Calculated properties

According to optB88-vdW on rev-vdW-DF2 geometries, an ordered monolayer of the thiol C8H18S (R-SH → RS* + ½ H2, R = octyl) on clean Au(111) (4.58 molecules per nm², 1 per cell) (remark: this kind of calculation missed its lab check; without the metal adatoms that real thiolates bind; such changes were mostly too negative; noisy by about 0.05 eV; without the herringbone reconstruction) has a work function shift ΔΦ on coating of -1.40 eV. At the r2SCAN+rVV10 on rev-vdW-DF2 geometries level, an ordered monolayer of the alcohol C12H26O (R-OH → RO* + H*, R = dodecyl, H* on a surface anion) on pristine anatase TiO₂(101) (3.45 molecules per nm², 2 per cell) (remark: this kind of calculation missed its lab check; such changes were mostly too negative; protons moved, so the layer isn't quite the equation's product) shows a WF shift vs. uncoated substrate (flat-band vacuum-level step) of -1.81 eV. At the rev-vdW-DF2 level, an ordered monolayer of the amine C6H7N (R-NH2 → RNH2*, R = phenyl) on bare Cu(111) (5.21 molecules per nm², 2 per cell) (remark: this kind of calculation missed its lab check; such changes were mostly too negative; not every molecule is bonded to the surface) shows a work function shift ΔΦ on coating of -1.07 eV. At the rev-vdW-DF2 level, an ordered monolayer of the amine C8H19N (R-NH2 → RNH2*, R = octyl) on bare (1̄11) surface of the monoclinic polymorph of HfO₂ (2.29 molecules per nm², 1 per cell) (remark: this kind of calculation missed its lab check; such changes were mostly too negative) shows a WF shift vs. uncoated substrate (flat-band vacuum-level step) of -1.51 eV.